Computed values

crystal; case; functional; remark; electron affinity (EA) [eV]
diarsenic tritelluride (As2Te3); atomically thin sheet; DFT-PBEsol; -; 3.7
germanium(II) telluride (GeTe); atomically thin sheet, -0.5% in-plane biaxial strain; HSE03; -; 3.4
gallium monoselenide (GaSe); atomically thin sheet; DFT-HSE06; -; 3.7
Bi4Sb2Te9; atomically thin sheet, -1% in-plane biaxial strain; PBE+D3; doubtful; 4.1
Mo2S3Se; atomically thin sheet; DFT-HSE06; doubtful; 3.9
BiGeSbTe4; atomically thin sheet, uniaxial ΔL/L_0 = +1% along the in-plane direction orthogonal to a shortest lattice vector; DFT-HSE06; doubtful; 5.0
WV2MoO10; sheet; HSEsol; -; 5.1
zinc(II) chloride (ZnCl2); atomically thin sheet, -2% in-plane biaxial strain; AM05; -; 3.0
HfZrSe4; sheet, +2.4% uniaxial strain in its plane, at right angles to a shortest lattice vector; DFT-PBEsol; -; 5.1
GeSSe; atomically thin sheet, lattice fixed to that of SnSSe; DFT (LDA); doubtful; 6.5
HfSTe; atomically thin sheet, +0.5% in-plane biaxial strain; DFT-r2SCAN; -; 4.6
S6Sn2Zr; atomically thin sheet; DFT-HSE06; -; 5.7
AlAs2I2Nb; atomically thin sheet; PBE+SOC; doubtful; 5.2
SiP; sheet; DFT-PBEsol; -; 4.0
SSeZr; atomically thin sheet, -1.5% in-plane biaxial strain; DFT-r2SCAN; doubtful; 5.1
STeTi; atomically thin sheet; BLYP; doubtful; 4.7
SnSe; sheet, +2% biaxial strain in its plane; DFT-PBEsol; -; 3.6
AuCuF2O4; atomically thin sheet; DFT-r2SCAN; -; 6.0
calcium diiodide (CaI2); atomically thin sheet; rSCAN; -; 2.8
Se3TeW2; atomically thin sheet, +3.2% in-plane biaxial strain; DFT (LDA); doubtful; 3.9
Bi2InSbTe6; atomically thin sheet; DFT-HSE06; doubtful: the step to a band edge, which was taken from another method's bands, may not hold here; 4.4
PdPtSe2S2; sheet, +2.25% uniaxial strain along a shortest lattice vector; HSE06@PBE; -; 4.0
Ga2In2SSe3; atomically thin sheet; DFT-PBEsol; doubtful; 4.3
W2S3Se; sheet; DFT-PBE; doubtful; 3.4
SeTeW; atomically thin sheet, -2.4% in-plane biaxial strain; DFT-PBE; -; 3.4
tungsten(IV) telluride (WTe2); atomically thin sheet, +1.5% uniaxial strain along the shortest lattice vector; SCAN; -; 3.7
MnBi2S4; sheet; DFT-HSE06; -; 4.6
NbOBrI; sheet, +3% biaxial strain in its plane; HSE06@PBE; -; 3.6
BiSbSe3; sheet; DFT-PBEsol; -; 5.2
magnesium aluminium hydride (MgAl2H8); atomically thin sheet, +1% in-plane biaxial strain; DFT-PBEsol; -; 3.3
arsenious sulfide (As2S3); atomically thin sheet, uniaxial ΔL/L_0 = -2% along the in-plane direction orthogonal to a shortest lattice vector; PBEsol+D3; -; 3.7
arsenic (As); atomically thin sheet, +1% in-plane biaxial strain; DFT-PBEsol; -; 4.0